DFT results

## InGa3PSb3 in P3m1
HSE12+SOC results
volume: 28.0 Å³ per atom

## ordered Cd0.75Hg0.25Te in R3m, +0.75% [1-100] uniaxial strain
PBEsol+D3(BJ) results
energy relative to the unstrained cell: 0.203 meV/atom
uniaxial stress, positive in tension: 0.263 GPa

## NiAgC4N4 in Cmcm
PBEsol+SOC results
largest spin moment on one atom: 0.499 μB
largest orbital moment on one atom, in size: 0.034 μB

## Ag2Au2SnPbO4 in C2
HISS+SOC results
calculated band gap: 1.85 eV

## Pb3GeO8 in R-3
GGA-PBEsol results
formation energy: -1.02 eV per atom

## HfPtCuIn in F-43m
r2SCAN+rVV10 results
density of states within about 0.2 eV of the Fermi level: 0.334 states/eV per atom
mean Fermi velocity: 4.890 10⁵ m/s

## Sr2CaTe3 in P-3m1
SOGGA results
static dielectric constant: 11.8

## ordered CaS0.5Te0.5 in P4/mmm
PBEsol+D3(BJ) results
calculated band gap: 1.48 eV